With GLLB-SC, we obtain for rock-salt BaTe (ε_[111] = -3%, uniaxial) a calculated lowest direct bandgap of 3.307 eV.
Calculations on Ga5AlP6 (P3m1) with PBEsol yield a calculated lowest direct bandgap of 1.666 eV.
Calculations on Cd3Se2Te2Zn (Pm) (biaxially strained by -2.25% in the (001) plane, cell otherwise fixed) with HSE06 yield a calculated lowest direct bandgap of 1.446 eV.
Calculations on ordered Sn0.5Si0.5O2 (C2) with HSE06@PBE yield a calculated lowest direct bandgap of 4.677 eV.
Calculations on AsF6Tl (R-3) with PBE yield a calculated lowest direct bandgap of 4.513 eV.
With AM05, we obtain for ordered Sr0.5Ca0.5O (R-3m) (at p = 4 GPa) a calculated lowest direct bandgap of 3.483 eV.
Calculations on GeSeSnTe (R3m) (ε_[0001] = +1%, uniaxial) with PBEsol yield a calculated lowest direct bandgap of 0.413 eV.
Calculations on O6SnTi2 (C222) with HSE06 yield a calculated lowest direct bandgap of 5.229 eV.